Calculated properties

[rev-vdW-DF2] Ru(CO) adsorbed on Ru(0001) with an N precoverage of 3.9 nm⁻², 1.02 nm² surface supercell (remark: the search may have missed a lower arrangement of the layer): d_min(Ru_ads-Ru_surf) = 2.52 Å, internal Ru-C bond length of the adsorbate = 1.87 Å, internal C-O bond length of the adsorbate = 1.16 Å